Computed values

1. TiNbMo6 (P4/mmm), neutral Mo-on-Nb antisite, 32-atom cell, from the pure elements: SevenNet-0 (machine-learned potential) E_f 0.58 eV
2. Nb5BaO8 (P4/m), neutral native Nb interstitial, 28-atom simulation cell, with respect to the elemental phases: DFT-HSE06 (remark: doubtful: it includes the strain energy of another functional's geometry) E_f 7.44 eV
3. Sn4Pt3 (R-3m), neutral Sn vacancy (7-fold site), Sn-rich limit, 28-atom supercell: PET-MAD-S 1.6 (machine-learned potential) E_f 1.21 eV
4. AlZnCuCa (R3m), neutral Cu vacancy, 32-atom simulation cell, with respect to the elemental phases: SevenNet-0 (machine-learned potential) E_f 0.58 eV